Calculated properties

## La2(CN2)NCl in Cmmm
r²SCAN+rVV10 results
theoretical density: 4.84 g cm⁻³
energy above the convex hull of competing phases: -95 meV atom⁻¹
crystal binding energy relative to isolated atoms: 6.20 eV atom⁻¹